Relaxed structures from a DFT study of Al on Hf's site next to a vacancy of O in HfO2 (Pca21); on the O site with 4 Hf at a mean 2.18 Å

They can include metastable forms, forms that only their symmetry keeps from distorting, and reference structures, such as a clean host or a free molecule. Many lattices were held, and may come from another functional. Learned potentials proposed many of the starting structures, and made any amorphous part.

A supercell with the defect (1 Al, 47 Hf and 95 O atoms, net moment 1 μB), relaxed in HSE06:
143
Lattice="-5.2461 -10.0602 5.0588 -5.2461 5.0301 -10.1176 5.2461 -5.0301 -10.1176" pbc="T T T"
Hf -0.164 -1.086 -17.827
O -1.39 0.205 -16.548
O -1.417 -4.837 -16.44
O -0.701 -2.151 -15.943
Hf -2.457 -6.193 -15.162
Hf 0.147 -3.833 -15.195
Hf -2.429 -1.166 -15.22
Al -4.916 -8.742 -15.046
O -1.217 0.191 -13.959
O -3.824 -5.206 -13.901
O -1.206 -4.832 -13.908
O -3.831 -0.199 -13.926
O -4.542 -7.884 -13.383
O -1.903 -7.193 -13.36
O -4.539 -2.858 -13.356
O 0.703 -2.86 -13.361
O -1.909 -2.168 -13.397
Hf -2.79 -8.879 -12.654
Hf 2.406 -3.839 -12.669
Hf -0.184 -1.159 -12.656
Hf -2.807 1.166 -12.668
Hf -5.398 -6.215 -12.632
Hf -0.174 -6.204 -12.643
Hf -2.791 -3.842 -12.639
O -4.028 -10.247 -11.42
O -1.405 -9.872 -11.372
O -4.026 -5.211 -11.373
O 1.227 -5.221 -11.384
O -1.403 -4.839 -11.379
O -4.037 -0.159 -11.383
O -1.42 0.19 -11.395
O -3.389 2.257 -10.915
O -3.329 -7.884 -10.849
O -5.944 -7.195 -10.824
O -0.703 -7.198 -10.829
O 1.932 -2.909 -10.831
O -3.333 -2.846 -10.839
O -5.958 -2.167 -10.817
O -0.707 -2.169 -10.849
Hf -2.445 -11.233 -10.116
Hf -5.059 -8.883 -10.136
Hf 0.166 -8.898 -10.097
Hf -2.45 -6.204 -10.107
Hf 2.754 -6.211 -10.123
Hf -5.088 -3.866 -10.099
Hf 0.159 -3.858 -10.116
Hf -2.454 -1.173 -10.107
Hf -5.088 1.191 -10.117
O 4.103 -4.779 -9.129
O -3.842 -10.249 -8.871
O 1.402 -5.205 -8.855
O -3.84 -0.16 -8.863
O -1.209 -9.887 -8.829
O -3.836 -5.22 -8.844
O -6.456 -4.851 -8.837
O -1.218 -4.843 -8.848
O -6.457 0.204 -8.847
O -1.212 0.189 -8.839
O -4.512 2.222 -8.353
O -1.931 -12.224 -8.304
O -4.536 -7.897 -8.31
O 0.716 -7.872 -8.309
O -7.161 -7.22 -8.321
O -1.917 -7.214 -8.309
O 3.334 -7.156 -8.314
O -4.54 -2.849 -8.309
O 0.697 -2.848 -8.322
O -7.189 -2.171 -8.275
O -1.922 -2.169 -8.307
Hf -2.793 -8.908 -7.579
Hf 2.451 -8.866 -7.584
Hf -5.444 -6.221 -7.574
Hf -0.181 -6.206 -7.581
Hf -2.811 -3.856 -7.58
Hf 2.448 -3.838 -7.621
Hf -5.439 -1.18 -7.582
Hf -0.174 -1.175 -7.573
Hf -2.806 1.166 -7.561
Hf -0.181 -11.282 -7.525
Hf -8.14 -3.835 -7.502
O -4.032 -10.267 -6.335
O 1.207 -10.239 -6.314
O -1.41 -9.93 -6.298
O -4.073 -5.205 -6.317
O 1.219 -5.218 -6.336
O -9.638 -4.951 -6.316
O -6.763 -4.896 -6.305
O -1.427 -4.852 -6.32
O -4.053 -0.176 -6.335
O -1.418 0.182 -6.279
O -0.696 -12.4 -5.773
O -3.326 -7.899 -5.784
O 1.916 -7.884 -5.776
O -5.958 -7.223 -5.761
O -0.712 -7.216 -5.786
O -3.34 -2.851 -5.779
O 1.921 -2.862 -5.798
O -5.962 -2.184 -5.784
O -0.711 -2.177 -5.779
O -3.331 2.166 -5.767
O -8.594 -2.835 -5.71
Hf -5.058 -8.906 -5.055
Hf 0.176 -3.865 -5.062
Hf -2.406 -11.301 -5.039
Hf 0.174 -8.886 -5.04
Hf -7.701 -6.232 -4.993
Hf -2.453 -6.214 -5.045
Hf -5.088 -3.853 -5.039
Hf -2.46 -1.194 -5.032
O -3.824 -10.265 -3.801
O -1.193 -9.891 -3.787
O -9.059 -5.159 -3.839
O -3.828 -5.222 -3.787
O -6.437 -4.852 -3.775
O -1.205 -4.861 -3.793
O -3.847 -0.186 -3.805
O -1.219 0.221 -3.669
O -4.531 -7.897 -3.257
O -1.909 -7.217 -3.252
O -4.535 -2.857 -3.257
O 0.705 -2.866 -3.275
O -1.915 -2.194 -3.272
O -1.92 -12.21 -3.215
O -7.157 -7.208 -3.238
Hf -2.792 -8.905 -2.528
Hf -5.4 -6.216 -2.511
Hf -0.174 -6.208 -2.513
Hf -2.795 -3.863 -2.52
Hf -0.161 -1.196 -2.501
O -4.036 -10.25 -1.253
O -1.41 -9.869 -1.254
O -4.035 -5.231 -1.254
O -1.414 -4.842 -1.256
O -3.34 -7.893 -0.732
O -5.961 -7.219 -0.727
O -3.341 -2.878 -0.725
O -0.748 -2.135 -0.73
Hf -2.447 -11.23 0.015
Hf -5.07 -8.888 0.023
Hf -2.467 -6.216 0.027
O -3.835 -10.262 1.299
O -3.827 -5.195 1.276
O -4.526 -7.842 1.747
